Computed values

| crystal | symmetry | theory | formation energy [eV/atom] |
|---|---|---|---|
| rhombohedral ordered Ge0.25Si0.75 | R-3m, No. 166 | r2SCAN+rVV10 | 0.01 |